At the r²SCAN+rVV10 level, the reaction SiH2Br2(g) → SiH2Br* + Br* (dissociative adsorption) at neighbouring atoms of two dimers in one row (bare Si and bare Si) on otherwise H-covered Si(001) with a (2×1) reconstruction (cell cross-section 2.36 nm² parallel to the surface) shows a Si-Si distance at the transition state (a bond that the reaction forms) of 3.21 Å, a Br-Si distance at the transition state (a bond that the reaction forms) of 2.58 Å, a Si-Br distance at the transition state (a bond that the reaction breaks) of 2.32 Å and a lower bound on the transition state's imaginary frequency of 29 cm-1.